DFT results

1. orthorhombic ordered Sn0.25Si0.25Ge0.5 (Pmm2, No. 25): GGA-PBEsol mean carrier speed at the Fermi energy 10.38 10⁵ m/s
2. GaAl (C2/m), +3% biaxial strain in the (001) plane, other dimensions held: GGA-PBEsol mean carrier speed at the Fermi energy 12.94 10⁵ m/s, energy relative to the unstrained structure 14.45 meV/atom, mean in-plane stress σ_∥ (positive = tensile) 4.168 GPa
3. orthorhombic BaGe (Cmcm, No. 63): GGA-PBE (remark: doubtful) mean carrier speed at the Fermi energy 3.526 10⁵ m/s
4. monoclinic Cu2NBr (C2, No. 5): GGA-PBEsol mean carrier speed at the Fermi energy 2.138 10⁵ m/s